Calculated properties

When cubic Ba$_{3}$Mg$_{5}$Ge$_{4}$ in P$\bar{4}$3m is calculated with SOGGA (remark: doubtful: it includes the strain energy of another functional's geometry), the ΔE$_{mix}$ vs. Fm$\bar{3}$m Mg$_{2}$Ge and Fm$\bar{3}$m Ba$_{2}$Ge is 71.83 meV/atom.